Simulation summary

Task: estimate the RPBE-D3//r²SCAN+rVV10 result for AlMe2Cl adsorbed on β-Si3N4(0001) with 6.0 Cl and 6.0 NH per nm² (0.67 intact molecules per nm²) (remark: not checked against measurements; counts from the monomer, though the vapour can be largely dimers; at best metastable, as a reacted form is lower in r2SCAN+rVV10).
Answer: adsorption energy, defined as E(adsorbate/surface) − E(surface) − E(free adsorbate) -0.36 eV

Task: estimate the RPA@PBEsol//r²SCAN+rVV10 result for the CO/m-HfO2(-111) adsorption system, fluorinated surface with 18.3 fluorine atoms/nm² (0.76 intact molecules per nm²) (remark: not checked against measurements; the surface is metastable, as it has a lower form).
Answer: adsorption energy, defined as E(adsorbate/surface) − E(surface) − E(free adsorbate) -0.25 eV

Q: What does CCSD(T)-corrected RPA+rSE//r²SCAN+rVV10 give for HfCl4/Si(100)-(2×1) with NH2 and H on opposite ends of each dimer and every NH2 on the same side of the row (0.85 intact molecules per nm²) (remark: not checked against measurements)?
A: The adsorption energy, defined as E(adsorbate/surface) − E(surface) − E(free adsorbate) is -1.96 eV.

Q: What does RPBE-D3//r²SCAN+rVV10 give for TiBr4(ads) on a-Al2O3, OH site density 7.2 /nm² (0.90 intact molecules per nm²) (remark: not checked against measurements; partly dissociated, with a bond stretched by over 18%; one small patch, and a learned potential made the glass; the surface is metastable, as it has a lower form; a bond of the surface opens)?
A: The adsorption energy, defined as E(adsorbate/surface) − E(surface) − E(free adsorbate) is -1.33 eV.

Q: What does HSE06-D3//r²SCAN+rVV10 give for SiCl4/InP(100)-(2×2), P dimers with one H apiece (0.72 intact molecules per nm²) (remark: not checked against measurements; at best metastable, as a reacted form is lower in r2SCAN+rVV10)?
A: The adsorption energy, defined as E(adsorbate/surface) − E(surface) − E(free adsorbate) is -0.67 eV.

Q: What does r²SCAN+rVV10 give for phenol adsorbed on bare Rh(111) (1.01 intact molecules per nm²) (remark: this method missed its lab check)?
A: The adsorption energy, defined as E(adsorbate/surface) − E(surface) − E(free adsorbate) is -2.88 eV.

Task: estimate the rev-vdW-DF2//r²SCAN+rVV10 result for HF on fluorinated wurtzite ZnO(0001) (5.6 bridging F/nm²) (0.92 intact molecules per nm²) (remark: not checked against measurements; the slab has an unscreened polarization field; a bond of the surface opens).
Answer: adsorption energy, defined as E(adsorbate/surface) − E(surface) − E(free adsorbate) -0.88 eV

Task: estimate the rev-vdW-DF2//r²SCAN+rVV10 result for the H2/m-ZrO2(-111) adsorption system, fluorinated surface with 18.0 fluorine atoms/nm² (0.75 intact molecules per nm²) (remark: not checked against measurements; the surface is metastable, as it has a lower form).
Answer: adsorption energy, defined as E(adsorbate/surface) − E(surface) − E(free adsorbate) -0.07 eV

Task: estimate the r²SCAN+rVV10 result for HfI4 adsorbate on a bare m-WO3(001) slab (0.92 intact molecules per nm²) (remark: not checked against measurements).
Answer: adsorption energy, defined as E(adsorbate/surface) − E(surface) − E(free adsorbate) -1.82 eV

Q: What does RPBE-D3//r²SCAN+rVV10 give for SiCl4 adsorbed on α-quartz SiO2(0001) with 9.7 geminal silanols per nm² (coverage 0.70 per nm², intact) (remark: the same calculation in r2SCAN+rVV10 missed its lab check)?
A: The adsorption energy, defined as E(adsorbate/surface) − E(surface) − E(free adsorbate) is -0.31 eV.

Task: estimate the vdW-DF2 result for Zr(NMe2)4 adsorbed on bare NiAl(110) (1.08 intact molecules per nm²) (remark: the same calculation in r2SCAN+rVV10 missed its lab check).
Answer: adsorption energy, defined as E(adsorbate/surface) − E(surface) − E(free adsorbate) -1.48 eV

Q: What does r²SCAN+rVV10 give for Si(OEt)4 adsorbed on bare MgO(100) (0.71 intact molecules per nm²) (remark: not checked against measurements)?
A: The adsorption energy, defined as E(adsorbate/surface) − E(surface) − E(free adsorbate) is -2.18 eV.

Q: What does ωB97M-V//r²SCAN+rVV10 give for SrO-terminated tetragonal SrTiO3(001), hydroxylated with 3.3 two-Sr-bridging OH and 3.3 lattice OH per nm², with SiCl4 adsorbed (0.83 intact molecules per nm²) (remark: not checked against measurements; the real surface's reconstruction is left out; the surface is metastable, as it has a lower form; at best metastable, as a reacted form is lower in r2SCAN+rVV10; a bond of the surface opens)?
A: The adsorption energy, defined as E(adsorbate/surface) − E(surface) − E(free adsorbate) is -3.02 eV.

Task: estimate the rev-vdW-DF2 result for H2 on the (111) surface of iridium precovered with 2.9 PF3 species per nm² (1.03 nm² surface supercell) (remark: this method missed its lab check on clean surfaces).
Answer: energy of adsorption (negative = exothermic) -0.10 eV and E_ads − E_ads(clean surface), positive if weaker -0.06 eV

Q: What does RPBE-D3//r²SCAN+rVV10 give for SF6 on rutile TiO2(110) with a chlorinated surface of 2.6 terminal and 2.6 bridging Cl per nm² (0.87 intact molecules per nm²) (remark: not checked against measurements; depends on the slab's thickness)?
A: The adsorption energy, defined as E(adsorbate/surface) − E(surface) − E(free adsorbate) is -0.24 eV.

Task: estimate the ωB97M-V//r²SCAN+rVV10 result for adsorbed HfCl4 on fluorinated bixbyite-phase In2O3(111) with a bridging F density of 3.4 nm⁻² (0.56 intact molecules per nm²) (remark: not checked against measurements; a bond of the surface opens).
Answer: adsorption energy, defined as E(adsorbate/surface) − E(surface) − E(free adsorbate) -2.92 eV

Q: What does r²SCAN+rVV10 give for ZrCl4 adsorbed on 4H-SiC(0001), with one OH on each top Si atom (coverage 1.02 per nm², intact) (remark: not checked against measurements; an idealized termination)?
A: The adsorption energy, defined as E(adsorbate/surface) − E(surface) − E(free adsorbate) is -0.45 eV.

Q: What does r²SCAN+rVV10 give for NH3/Ge(100)-(2×1) with OH and H on opposite ends of each dimer and every OH on the same side of the row (0.78 intact molecules per nm²) (remark: not checked against measurements)?
A: The adsorption energy, defined as E(adsorbate/surface) − E(surface) − E(free adsorbate) is -0.68 eV.

Task: estimate the RPBE result for CH3F adsorbate on the clean (0001) surface of ruthenium (0.99 intact molecules per nm²) (remark: the same calculation in r2SCAN+rVV10 missed its lab check; the program warned about an electronic state).
Answer: adsorption energy, defined as E(adsorbate/surface) − E(surface) − E(free adsorbate) -0.02 eV

Task: estimate the r²SCAN+rVV10 result for MeSH adsorbed on TiN(111), with a full layer of O in the places of the next N, and H on one O in three (coverage 1.08 per nm², intact) (remark: not checked against measurements; an idealized termination).
Answer: adsorption energy, defined as E(adsorbate/surface) − E(surface) − E(free adsorbate) -0.58 eV

Q: What does vdW-DF2 give for SiMe2Cl2 adsorbed on bare NiSi(010), in the setting Pnma, whose b is the shortest axis (coverage 0.89 per nm², intact) (remark: not checked against measurements; the thin slab distorts; the surface is metastable, as it has a lower form; at best metastable, as a reacted form is lower in r2SCAN+rVV10)?
A: The adsorption energy, defined as E(adsorbate/surface) − E(surface) − E(free adsorbate) is -0.40 eV.

Task: estimate the optB88-vdW//rev-vdW-DF2 result for SiHF3 adsorbed on Si-terminated CoSi2(111) (remark: the same calculation in rev-vdW-DF2 missed its lab check).
Answer: energy of adsorption (negative = exothermic) -0.27 eV and ΔE_form with HF, SiH4 and H2 gases as the energy reference -4.34 eV

Q: What does rev-vdW-DF2 give for SiI4 adsorbed on a bare TiSi2 (C54) (001) slab (0.64 intact molecules per nm²) (remark: not checked against measurements; may include a relaxation of the slab itself; partly dissociated, with a bond stretched by over 18%; the thin slab distorts; the surface is metastable, as it has a lower form; at best metastable, as a reacted form is lower in r2SCAN+rVV10; a bond of the surface opens)?
A: The adsorption energy, defined as E(adsorbate/surface) − E(surface) − E(free adsorbate) is -3.57 eV.

Task: estimate the ωB97M-V//r²SCAN+rVV10 result for pyrrole adsorbed on amorphous Si2N2O with 1.7 NH2, 3.4 OH and 3.4 NH per nm² (coverage 0.85 per nm², intact) (remark: not checked against measurements; one small patch, and a learned potential made the glass; the surface is metastable, as it has a lower form).
Answer: adsorption energy, defined as E(adsorbate/surface) − E(surface) − E(free adsorbate) -0.68 eV

Task: estimate the r²SCAN+rVV10//rev-vdW-DF2 result for the SiH3OH/Mo(111) adsorption system (remark: the same calculation in rev-vdW-DF2 missed its lab check).
Answer: energy of adsorption (negative = exothermic) -2.08 eV and ΔE_form with H2O, SiH4 and H2 gases as the energy reference -2.75 eV

Task: estimate the r²SCAN+rVV10//rev-vdW-DF2 result for cyclo[C(CH2CH3)(SiCl3)CHCHCHCH] on the Ni termination of δ-Ni2Si(100) (cell axes b < a < c) (remark: the same calculation in rev-vdW-DF2 missed its lab check).
Answer: energy of adsorption (negative = exothermic) -2.29 eV and energy of formation from CH4(g), SiH4(g), HCl(g) and H2(g) 3.17 eV

Q: What does r²SCAN+rVV10 give for HBr adsorbed on Si0.5Ge0.5(100)-(2×1), with one H on each dimer atom (coverage 0.82 per nm², intact) (remark: not checked against measurements; one random arrangement of the alloy)?
A: The adsorption energy, defined as E(adsorbate/surface) − E(surface) − E(free adsorbate) is -0.20 eV.

Q: What does r²SCAN+rVV10 give for HNMe2 adsorbed on a free monolayer of MoS2, with one top S in 16 missing (0.72 intact molecules per nm²) (remark: not checked against measurements)?
A: The adsorption energy, defined as E(adsorbate/surface) − E(surface) − E(free adsorbate) is -0.39 eV.

Q: What does rev-vdW-DF2 give for the CH3F/Pt(111) adsorption system (remark: this method missed its lab check)?
A: The energy of adsorption (negative = exothermic) is -0.22 eV and the ΔE_form with CH4, HF and H2 gases as the energy reference is 0.89 eV.

Q: What does RPBE-D3//r²SCAN+rVV10 give for TiCl4 adsorbed on hydroxylated β-Ga2O3(010), with 5.8 terminal OH and 5.8 bridging OH per nm² (coverage 0.73 per nm², intact) (remark: not checked against measurements)?
A: The adsorption energy, defined as E(adsorbate/surface) − E(surface) − E(free adsorbate) is -1.47 eV.